{"formula": "amorphous oxide of In and Zn in the atomic ratio 1:2", "case": "Zn atom (bonded to 5 O; 3.70 Å from the defect) at an O vacancy (charge +2; the missing O was bonded to 3 In and 1 Zn; nearest metals In at 2.2 Å, Zn at 2.2 Å, In at 2.5 Å, In at 2.5 Å and Zn at 3.2 Å)", "xc": "r2SCAN", "remark": "not checked against measurements; a learned potential made the glass; includes a lasting rearrangement of the glass; without the cell's charged background, about 0.2 eV higher per unit of positive charge; with the core hole its sign may differ", "ΔE_B(Zn 1s, initial state) with respect to the pristine-film Zn average [eV]": -0.12, "initial-state Zn 1s core-level binding energy shift relative to the same atom in the defect-free structure [eV]": 0.06}
{"formula": "amorphous oxide of Ga and Zn in the atomic ratio 1:5", "case": "Zn atom (bonded to 4 O; 3.25 Å from the defect) at an O vacancy holding one H (charge +1; as H on metal; the missing O was bonded to 1 Ga and 2 Zn; nearest metals Ga at 1.7 Å, Zn at 1.9 Å, Zn at 2.1 Å, Ga at 3.2 Å and Zn at 3.2 Å)", "xc": "r2SCAN", "remark": "not checked against measurements; a learned potential made the glass; without the cell's charged background, about 0.2 eV higher per unit of positive charge; with the core hole its sign may differ", "ΔE_B(Zn 1s, initial state) with respect to the pristine-film Zn average [eV]": 0.42, "initial-state Zn 1s core-level binding energy shift relative to the same atom in the defect-free structure [eV]": 0.13}
{"formula": "amorphous oxide of In and Zn in the atomic ratio 1:5", "case": "Zn atom (bonded to 4 O; to 5 O without the defect; 2.34 Å from the defect) at an O vacancy holding one H (charge +1; as H on metal; the missing O was bonded to 2 In and 2 Zn; nearest metals Zn at 2.0 Å, In at 2.2 Å, Zn at 2.3 Å, In at 2.4 Å and In at 2.8 Å)", "xc": "r2SCAN", "remark": "not checked against measurements; a learned potential made the glass; without the cell's charged background, about 0.2 eV higher per unit of positive charge; with the core hole its sign may differ", "ΔE_B(Zn 1s, initial state) with respect to the pristine-film Zn average [eV]": 0.00, "initial-state Zn 1s core-level binding energy shift relative to the same atom in the defect-free structure [eV]": 0.47}
{"formula": "amorphous oxide of In and Zn in the atomic ratio 1:3", "case": "Zn atom (bonded to 4 O; 3.03 Å from the defect) (the lower in shift of 2 such) at an O vacancy (charge 0; the missing O was bonded to 4 Zn; nearest metals Zn at 1.2 Å, Zn at 1.5 Å, Zn at 2.6 Å, Zn at 3.0 Å and Zn at 3.0 Å)", "xc": "r2SCAN", "remark": "not checked against measurements; a learned potential made the glass; it may ionize in a larger cell; includes a lasting rearrangement of the glass; with the core hole its sign may differ", "ΔE_B(Zn 1s, initial state) with respect to the pristine-film Zn average [eV]": -0.21, "initial-state Zn 1s core-level binding energy shift relative to the same atom in the defect-free structure [eV]": 0.12}
{"formula": "amorphous oxide of Ga and Zn in the atomic ratio 1:2", "case": "Zn atom (bonded to 4 O; to 3 O without the defect; 3.81 Å from the defect) at an O vacancy holding one H (charge +1; as H on metal; the missing O was bonded to 1 Ga and 3 Zn; nearest metals Ga at 1.9 Å, Zn at 2.0 Å, Zn at 2.5 Å, Zn at 2.6 Å and Zn at 3.5 Å)", "xc": "r2SCAN", "remark": "not checked against measurements; a learned potential made the glass; without the cell's charged background, about 0.2 eV higher per unit of positive charge; with the core hole its sign may differ", "ΔE_B(Zn 1s, initial state) with respect to the pristine-film Zn average [eV]": 0.31, "initial-state Zn 1s core-level binding energy shift relative to the same atom in the defect-free structure [eV]": -0.65}
{"formula": "amorphous InGaZnO_x (In/Ga/Zn molar ratio 2/1/3)", "case": "Zn atom (neighbours O at 1.86, 2.00, 2.05 and 2.06 Å; nearest metal Zn at 2.92 Å), defect-free, quenched sample 6", "xc": "r2SCAN", "remark": "not checked against measurements; a learned potential made the glass", "ΔE_B(Zn 1s, initial state) with respect to the pristine-film Zn average [eV]": 0.32}
{"formula": "amorphous InGaZnO_x (In/Ga/Zn molar ratio 1/3/6)", "case": "Zn atom (bonded to 4 O and 1 H; to 5 O without the defect; 1.91 Å from the defect) at interstitial H (charge -1; as H on metal; nearest metals Zn at 1.7 Å, Zn at 1.9 Å, Zn at 2.0 Å, Zn at 3.1 Å and Zn at 3.4 Å)", "xc": "r2SCAN", "remark": "not checked against measurements; a learned potential made the glass; usually not the lowest form at this charge; includes a lasting rearrangement of the glass; without the cell's charged background, about 0.2 eV higher per unit of positive charge; with the core hole its sign may differ", "ΔE_B(Zn 1s, initial state) with respect to the pristine-film Zn average [eV]": 0.52, "initial-state Zn 1s core-level binding energy shift relative to the same atom in the defect-free structure [eV]": 0.67}